DFT results

* N vacancy with added H near the Al$_2$O$_3$/GaN(0001) interface, 0.9 Å deep in GaN, interface 2, N-face (000$\bar{1}$) GaN/Al$_2$O$_3$: HSE06 (remark: one site in one model; includes a wider rearrangement of the stack; not checked against measurements) binding energy (positive if bound) relative to interstitial H 5.1 Å into the GaN (Fermi level at the CBM of GaN) 1.21 eV